Computed values

We ran PBE on Al$_{3}$BAs$_{4}$ in P$\bar{4}$3m, No. 215 (remark: doubtful) and found that its static ε$_{r}$ is 12.6. When Cu substituting for Ni in Fe3Co2Ni in P4/mmm (1 in 4) is calculated with MACE-MPA-0 (machine-learned potential), the substitutional energy is 0.49 eV. When a neutral Ti-on-Zr antisite in HfZrTiN3 in P3m1 (24-atom cell) is calculated with PBE, the DOS near E$_{F}$ (about ±0.4 eV) is 0.359 states/eV per atom. When the (001) facet of Ir$_{2}$Al$_{9}$ in P2$_{1}$/c, No. 14 (4.4 Å film) is calculated with RPBE, the DOS near E$_{F}$ (about ±0.2 eV) is 0.498 states/eV per atom. When neutral V$_{Nb}$ in Hf$_{3}$Nb$_{2}$C$_{5}$ in C2/m, No. 12 (30-atom cell, from the pure elements) is calculated with r²SCAN, the defect formation energy is 7.28 eV. When C$_{N}$ (site 2 of 4) in GaAl$_{3}$N$_{4}$ in Pm, No. 6 (1 in 16) is calculated with MACE-MPA-0 (machine-learned potential), the substitutional energy is 3.25 eV. When CaI$_{2}$ in P$\bar{3}$m1, No. 164 is calculated with PBE+D3(BJ), the maximum zone-centre vibrational frequency of the computational cell is 215.4 cm⁻¹. We ran PBE on Cs$_{4}$Sn$_{3}$PbI$_{12}$ in Pm, No. 6 and found that its ΔH$_{f}$ is -1.12 eV/atom. We ran PBEsol on Al$_{5}$As$_{4}$Sb in I$\bar{4}$m2, No. 119 and found that its calculated minimum vertical band gap is 1.111 eV. When argutite (GeO$_{2}$) is calculated with LDA, the ΔH$_{f}$ is -2.04 eV/atom. As measured, it has a formation enthalpy of -580.2 kJ/mol (crII, 298.15 K). We ran PBEsol on the (100) facet of In$_{2}$GaAs$_{3}$ in Imm2, No. 44 (8.4 Å film) and found that its average nearest-neighbor distance is 2.507 Å, its film thickness (nucleus to nucleus) is 6.892 Å and its shortest interatomic distance d$_{min}$ is 2.430 Å. When TaNbN in P31m, No. 157 is calculated with PBE (remark: doubtful: it includes the strain energy of another functional's geometry), the ΔH$_{f}$ is -1.07 eV/atom. We ran PBE+D3(BJ) on Br substituting for S (next to 3 Mo) in TaMoS4 in P-6m2 (1 in 16) and found that its cell parameter a is 3.235 Å, its length of lattice vector c is 11.96 Å, its mean dopant-site bond length (CN = 3) is 2.597 Å and its change in average atomic volume is 0.036 %. We ran RPBE+D4 on neutral V$_{O}$ (next to 1 Mg and 3 Zn) in MgZnO$_{2}$ in P3m1, No. 156 (32-atom cell, from the pure elements) and found that its defect formation energy is 4.40 eV. We ran RPBE on the (110) facet of YSc$_{2}$N$_{3}$ in I4/mmm, No. 139 (9.3 Å film) and found that its ionization potential (IP) is 2.71 eV. When the (10$\bar{1}$1) facet of NbFe$_{6}$Ge$_{6}$ in P6/mmm, No. 191 (3.8 Å film) is calculated with PBE, the γ$_{surf}$ is 1.30 J m⁻².